Task: estimate the DFT-r2SCAN result for Fe2P-type Pd2Ge (10-11).
Answer: surface formation energy 1.37 J/m^2

Q: What does DFT-r2SCAN give for the (211) surface of MgInGaO4 in P4122 (remark: may be polar)?
A: The surface formation energy is 1.60 J/m^2.